Computed values

crystal	functional	remark	result
Al adatom on a free-standing 1H-MoS2 monolayer with a nearest-neighbour S divacancy in the top layer	rev-vdW-DF2 on r2SCAN+rVV10 geometries	not checked against measurements	Ea for penetration of the sheet from above, from the landing site 2.88 eV; penetration barrier from below, relative to the landing site 2.61 eV
one Pt atom on free-standing graphene with a six-atom hole (one ring) whose 6 rim atoms are replaced by O	RPBE on r2SCAN+rVV10 geometries	not checked against measurements	through-plane migration barrier across the sheet from the landing site 2.02 eV
one Co atom on free-standing pristine monolayer 1T-PtS2	HSE06+rVV10 on r2SCAN+rVV10 geometries	not checked against measurements; a trap on the path costs more to leave	through-plane migration barrier across the sheet from the landing site 1.79 eV
one Hf atom on defect-free freestanding single-layer 1T-PtS2	RPBE on r2SCAN+rVV10 geometries	not checked against measurements; a trap on the path costs more to leave	through-plane migration barrier across the sheet from the landing site 0.18 eV
one Ag atom on defect-free freestanding single-layer 1T-SnS2	rev-vdW-DF2 on r2SCAN+rVV10 geometries	not checked against measurements	through-plane migration barrier across the sheet from the landing site 2.52 eV
one Mn atom on free-standing graphene with a single C vacancy whose 3 rim atoms are replaced by N	HSE06+rVV10 on r2SCAN+rVV10 geometries	not checked against measurements; assumes that the spin changes freely; leaving the opening costs more	through-plane migration barrier across the sheet from the landing site 3.00 eV
lone Nb atom on free-standing defective graphene with a two-atom vacancy	RPBE on r2SCAN+rVV10 geometries	not checked against measurements; leaving the opening costs more	through-plane migration barrier across the sheet from the landing site 2.28 eV
V single atom on defective free-standing 1H-MoS2 monolayer with a four-atom vacancy (1 Mo + 3 neighbouring S) cut from the upper side	HSE06+rVV10 on r2SCAN+rVV10 geometries	not checked against measurements; the top is a crossing of two electronic states; leaving the opening costs more	Ea for penetration of the sheet from above, from the landing site 0.02 eV; penetration barrier from below, relative to the landing site 0.14 eV
one Ta atom on defect-free freestanding single-layer 1T-ZrS2	HSE06+rVV10 on r2SCAN+rVV10 geometries	not checked against measurements	through-plane migration barrier across the sheet from the landing site 1.89 eV
one Au atom on free-standing graphene with a divacancy whose 4 rim atoms are alternately substituted by N and O	RPBE on r2SCAN+rVV10 geometries	not checked against measurements	through-plane migration barrier across the sheet from the landing site 1.52 eV
one Mg atom on defect-free freestanding single-layer 1T-SnS2	HSE06+rVV10 on r2SCAN+rVV10 geometries	not checked against measurements; may not be converged	through-plane migration barrier across the sheet from the landing site 3.53 eV
one Ag adatom on free-standing 1L 1H-MoS2 with one substitutional Nb (Nb_Mo)	rev-vdW-DF2 on r2SCAN+rVV10 geometries	not checked against measurements	through-plane migration barrier across the sheet from the landing site 6.89 eV
one Zn adatom on free-standing monolayer h-BN with a four-atom hole (one N and its three neighbours) whose 6 rim atoms are replaced by O	r2SCAN+rVV10	not checked against measurements	through-plane migration barrier across the sheet from the landing site 1.29 eV
one Sn atom on free-standing monolayer 1H-WS2 with a vacancy of one W and three of its S neighbours (cut from the upper face)	r2SCAN+rVV10	not checked against measurements; leaving the opening costs more	Ea for penetration of the sheet from above, from the landing site 0.65 eV; penetration barrier from below, relative to the landing site 0.87 eV
one Pb atom on free-standing graphene with a Stone-Wales defect	RPBE on r2SCAN+rVV10 geometries	not checked against measurements	through-plane migration barrier across the sheet from the landing site 8.48 eV
one Zn atom on free-standing monolayer GaSe with one Se vacancy in the upper face	rev-vdW-DF2 on r2SCAN+rVV10 geometries	not checked against measurements; a trap on the path costs more to leave; from below, a trap on the path costs more to leave	Ea for penetration of the sheet from above, from the landing site 1.16 eV; penetration barrier from below, relative to the landing site 1.04 eV
lone iron atom on a free-standing one-layer 1H-WS2 membrane with one vacant S column (two S atoms missing)	RPBE on r2SCAN+rVV10 geometries	not checked against measurements	through-plane migration barrier across the sheet from the landing site 3.24 eV
lone lithium atom on a free-standing one-layer 1H-WS2 membrane with one vacant S column (two S atoms missing)	rev-vdW-DF2 on r2SCAN+rVV10 geometries	not checked against measurements; the path crosses beside the opening	through-plane migration barrier across the sheet from the landing site 4.98 eV
one In adatom on free-standing 1L 1H-MoS2 with one substitutional Re (Re_Mo)	RPBE on r2SCAN+rVV10 geometries	not checked against measurements	through-plane migration barrier across the sheet from the landing site 6.26 eV
single Ag atom on S-deficient freestanding monolayer 1T-HfS2, one S atom removed from the top surface	RPBE on r2SCAN+rVV10 geometries	not checked against measurements	Ea for penetration of the sheet from above, from the landing site 3.51 eV; penetration barrier from below, relative to the landing site 1.73 eV
one Ir atom on free-standing monolayer 1H-WSe2 with O in place of one Se of the upper face	r2SCAN+rVV10	not checked against measurements; the saddle is unconfirmed; a trap on the path costs more to leave; from below, a trap on the path costs more to leave	Ea for penetration of the sheet from above, from the landing site 1.33 eV; penetration barrier from below, relative to the landing site 1.59 eV
single Sb atom on S-deficient freestanding monolayer 1T-HfS2, one S atom removed from the top surface	HSE06+rVV10 on r2SCAN+rVV10 geometries	not checked against measurements; may not be converged	Ea for penetration of the sheet from above, from the landing site 4.75 eV; penetration barrier from below, relative to the landing site 1.77 eV
one Li atom on a free-standing 1H-WSe2 sheet missing one complete WSe_6 trigonal prism	HSE06+rVV10 on r2SCAN+rVV10 geometries	not checked against measurements; the empty opening is metastable; leaving the opening costs more	through-plane migration barrier across the sheet from the landing site 0.09 eV
one Sr atom on defect-free freestanding single-layer 1T-HfSe2	RPBE on r2SCAN+rVV10 geometries	not checked against measurements; may not be converged	through-plane migration barrier across the sheet from the landing site 4.61 eV
Sb single atom on defective free-standing 1H-WSe2 monolayer with a four-atom vacancy (1 W + 3 neighbouring Se) cut from the upper side	RPBE on r2SCAN+rVV10 geometries	not checked against measurements; leaving the opening costs more	Ea for penetration of the sheet from above, from the landing site 1.01 eV; penetration barrier from below, relative to the landing site 0.98 eV
one Pd adatom on freestanding intact graphene with the in-plane lattice expanded by 6% biaxially	RPBE on r2SCAN+rVV10 geometries	not checked against measurements	through-plane migration barrier across the sheet from the landing site 6.21 eV
single iron adatom on suspended monolayer InSe without defects	HSE06+rVV10 on r2SCAN+rVV10 geometries	not checked against measurements; may not be converged; a trap on the path costs more to leave; assumes that the spin changes freely	through-plane migration barrier across the sheet from the landing site 0.45 eV
one Na adatom on free-standing graphene with an isolated C vacancy at a biaxial tensile strain of 6%	rev-vdW-DF2 on r2SCAN+rVV10 geometries	not checked against measurements; the saddle is unconfirmed; assumes that the spin changes freely	through-plane migration barrier across the sheet from the landing site 3.22 eV
W adatom on a free-standing 1H-MoS2 monolayer with a single top-side S vacancy, biaxially stretched by 6%	r2SCAN+rVV10	not checked against measurements	Ea for penetration of the sheet from above, from the landing site 1.20 eV; penetration barrier from below, relative to the landing site 1.20 eV
single Ga atom on Se-deficient freestanding monolayer 1T-PtSe2, one Se atom removed from the top surface	rev-vdW-DF2 on r2SCAN+rVV10 geometries	not checked against measurements; may not be converged; from below, a trap on the path costs more to leave; leaving the opening costs more	Ea for penetration of the sheet from above, from the landing site 1.53 eV; penetration barrier from below, relative to the landing site 0.48 eV
single V atom on unsupported graphene with a six-carbon hole (one ring) functionalized with H, one per rim atom on all 6 rim atoms	HSE06+rVV10 on r2SCAN+rVV10 geometries	not checked against measurements	through-plane migration barrier across the sheet from the landing site 1.48 eV
lone cobalt atom on a free-standing one-layer 1H-WSe2 membrane with one vacant Se column (two Se atoms missing)	r2SCAN+rVV10	not checked against measurements	through-plane migration barrier across the sheet from the landing site 1.48 eV